Formula; System; Method; Remark; Energetically favored charge state with the Fermi level at the top of the valence band of amorphous HfO2 [e]; Stable charge state at the CBM of amorphous HfO2 [e]
H interstitial near the amorphous HfO2/amorphous SiO2 interface; site in a-SiO2 at 0.5 Å from interface no. 2, bound to 1 O in the +1 state and to 1 Si in the -1 state; hybrid DFT (HSE06); "one site in one model; shallow levels aren't counted"; 1; -1